Calculated properties

r2SCAN meta-GGA predicts that an additional C atom in a-Ti$_{35}$Al$_{15}$N$_{50}$ (mean across models, saddle point controlling the easiest unbounded migration path) (remark: a learned potential made the glass) has a distance from C to the nearest host atom of 1.71 Å and a coordination number of C of 5.

r2SCAN molecular dynamics gives a recoiling N atom in BN (space group F-43m) (bonded to 4 B, 184-atom cell at 0 K, kicked along [0.17 -1 0.01], 48° from pointing at a bonded neighbour, on a line that passes 0.6 Å from the N atom 3.6 Å ahead) (remark: not checked against measurements) a threshold displacement energy (for any lasting damage) of 28.4 eV and a threshold displacement energy (for a Frenkel pair, not necessarily of the struck atom) of 28.4 eV.

PBEsol ΔSCF on r2SCAN+rVV10 geometries predicts that a surface Ta atom (bonded to H and 5 N; 0.6 Å below the adsorbate-free surface's top heavy atom; one of 3 alike) beside reacted SiH3Cl (split into SiH2 (on N and Ta), H (on Ta) and Cl (on Ta)) on clean c-TaN(100) with a distorted structure (adsorbed at a surface density of 0.65 × 10¹⁴ per cm²) (remark: its lab check passed, but had no case like this; the thin slab distorts; the surface is metastable, as it has a lower form; the slab is probably too thin, so it may be 0.4 eV off; its calibration, in a metal, may not carry over; other products may be lower) has a core-level Ta 4f7/2 binding energy (from the Fermi level, calibrated to one measured line) of 23.55 eV.

HSE06 hybrid DFT predicts that the carbon-scandium pair ($\mathrm{C_{i}}$–$\mathrm{Sc_{Si}}$) in 4H-SiC (space group No. 186) (4H polytype, charge -2, spin 1/2, on the quasi-cubic site of Si, about Cs symmetry, nucleus: C with 4 Si at 1.85 to 1.90 Å, 2.89 Å from the atom with the most spin, mean of 2 alike) has an isotropic ¹³C hyperfine coupling a of 9.96 MHz, an axial ¹³C hyperfine coupling b (A∥ = a + 2b) of 1.17 MHz, a net spin on the atom (in its Voronoi cell) of 0.011 electrons, a net s spin on the atom (in its PAW sphere) of 0.002 electrons and a net p spin on the atom (in its PAW sphere) of 0.005 electrons.

r2SCAN+rVV10 gives the reaction O-H* + VCl4 → O-VCl3* + HCl (first ligand exchange) on hydroxylated m-HfO$_{2}$(-111), OH_t = 2.3 nm⁻² and OH_br = 2.3 nm⁻² (t = terminal, br = bridging) (surface cell area 1.31 nm²) (remark: not checked against measurements) a reaction energy (from the separated reactants to the separated products, at the best site found) of -2.05 eV.

ωB97M-V//ωB97X-D3(BJ) predicts that the gas-phase reaction Ni(CH$_{2}$CHCH$_{2}$)$_{2}$ + PH$_{3}$ → Ni(CH$_{2}$CHCH$_{2}$)(PH$_{2}$) + CH$_{3}$CHCH$_{2}$ has a Eckart tunneling factor at the highest transition state (100 °C) of 2.2, a Eckart tunneling factor at the highest transition state (200 °C) of 1.6, a Eckart tunneling factor at the highest transition state (300 °C) of 1.4 and a Eckart tunneling factor at the highest transition state (400 °C) of 1.3.

r2SCAN meta-GGA predicts that a Zn atom (neighbours O at 1.95, 1.96 and 1.96 Å; nearest metal Ga at 2.89 Å; 1.72 Å from the defect) at an O vacancy with one H 3.6 Å away (charge 0; as H on metal; the missing O was bonded to 3 In and 1 Ga; the metals nearest to the vacant site are Zn at 1.7 Å, Ga at 1.8 Å, In at 2.5 Å, Zn at 2.9 Å and Zn at 3.5 Å) in amorphous indium gallium zinc oxide with an atomic ratio of In:Ga:Zn = 3:1:2 (remark: a learned potential made the glass; this form is never the stable one in HSE06) has a net s spin on the atom (in its PAW sphere) of 0.035 electrons, a net p spin on the atom (in its PAW sphere) of 0.041 electrons and a net d spin on the atom (in its PAW sphere) of 0.009 electrons.

r2SCAN meta-GGA gives an O atom (neighbours Zn at 1.91 Å (which has 4 O), Zn at 1.92 Å (4 O), Zn at 1.95 Å (4 O), Zn at 2.49 Å (5 O); 2.72 Å from the defect) at interstitial H (charge -1; as H on metal; nearest metals Zn at 1.6 Å, Zn at 1.9 Å, Zn at 2.1 Å, Zn at 3.0 Å and Zn at 3.1 Å) in non-crystalline In-Zn oxide of metal composition In:Zn = 1:5 (remark: such values missed their lab check; a learned potential made the glass; usually not the lowest form at this charge) a quadrupole coupling C_Q of ¹⁷O of -3.83 MHz and a field-gradient asymmetry η of 0.68.